We ran PBEsol ΔSCF on r2SCAN+rVV10 geometries on a surface Hf atom (bonded to 5 O and N, and to F of the adsorbate; 1.1 Å below the adsorbate-free surface's top heavy atom) beside reacted XeF2 (split into Xe (with no bond to the surface) and 2 × F (on Hf)) on aminated m-HfO$_2$(001) with 3.8 bridging NH$_2$/nm² and 3.8 bridging OH/nm² (surface concentration Γ = 0.95 nm⁻²) (remark: its lab check passed, but had no case like this; the surface is metastable, as it has a lower form; its calibration, in a metal, may not carry over; other products may be lower; less sure for a transition metal in a compound) and found that its E$_B$(Hf 4f7/2) (adsorbate-free surface E$_{vac}$ = 0, calibrated to one experimental line) is 20.26 eV.